First-principles data

According to DFT (r2SCAN), a freestanding [100]-oriented nanowire, 0.81 nm in diameter, of tetragonal HfAl3 (space group #139) (D022 structure, 12 atoms per repeat, as Al9Hf3) (remark: magnetic here, unlike the bulk, perhaps spuriously; functionals differ widely on its moments; another spin state competes) has a largest local magnetic moment on any atom of 0.24 μ_B, an algebraically smallest magnetic moment on any atom (largest moment defined as positive) of -0.01 μ_B and a net total of the atom-resolved magnetic moments (12-atom cell) of 0.30 μ_B.